First-principles data

Within PBE, Cu7In3 [C2] (-2% uniaxial strain along [010]) is found to have a d_max from In to its first coordination shell of 2.974 angstrom.